gaseous Mo(O)EtCl⁺, doublet, cation of: chloro(ethyl)oxomolybdenum by ωB97X-D3(BJ) → interatomic distance d(Mo-O) 1.621 Å, centre-to-ligand Mo–C distance 2.060 Å, interatomic distance d(Mo-Cl) 2.202 Å, θ(C–Mo–Cl) 112 degrees, θ(C–Mo–O) 105 degrees, θ(Cl–Mo–O) 119 degrees
gaseous Mo(O)MeCl⁻, doublet, anion of: chloro(methyl)oxomolybdenum by ωB97X-D3(BJ) → interatomic distance d(Mo-O) 1.670 Å, interatomic distance d(Mo-C) 2.164 Å, interatomic distance d(Mo-Cl) 2.356 Å, θ(C–Mo–Cl) 121 degrees, θ(C–Mo–O) 114 degrees, θ(Cl–Mo–O) 125 degrees